Simulation summary

| Compound | Space group | Theory | Remark | ΔH_f [eV atom⁻¹] | lab value |
|---|---|---|---|---|---|
| InB2N3 | P-6m2 | PBEsol+D3 | doubtful: it includes the strain energy of another functional's geometry | 0.03 | - |
| rock-salt germanium selenide | - | DFT (r2SCAN) | - | -0.14 | GeSe (Pnma): formation enthalpy -50.3 kJ/mol (298.15 K) |
| Ti3NbSi2Ge2 | Pmmm, No. 47 | DFT (PBEsol) | - | -0.51 | - |
| GeZrO3 | P4mm, No. 99 | DFT (PBEsol) | - | -2.30 | - |
| HfV4N5 | I4/m, No. 87 | WC | doubtful: it includes the strain energy of another functional's geometry | -1.33 | - |
| ordered In0.5Ga0.5Se0.75Te0.25 | Fmm2, No. 42 | DFT (PBEsol) | - | -0.41 | - |
| ordered Sn0.2Ge0.4Si0.4 | Cm, No. 8 | DFT (r2SCAN) | - | 0.07 | - |
| Li2PtZn | P4/mmm, No. 123 | RPBE | doubtful: it includes the strain energy of another functional's geometry | -0.34 | - |
| ordered Hg0.5Zn0.5S | P3m1, No. 156 | DFT (r2SCAN) | - | -0.55 | - |
| MoPtS3Se | Pm, No. 6 | r2SCAN+rVV10 | doubtful: it includes the strain energy of another functional's geometry | -0.30 | - |
| SbBAs2 | P-3m1 | optB88-vdW | doubtful: it includes the strain energy of another functional's geometry | 0.28 | - |
| TaNb2Ru9 | Cmmm, No. 65 | PET-OMat-S (machine-learned potential) | - | -0.13 | - |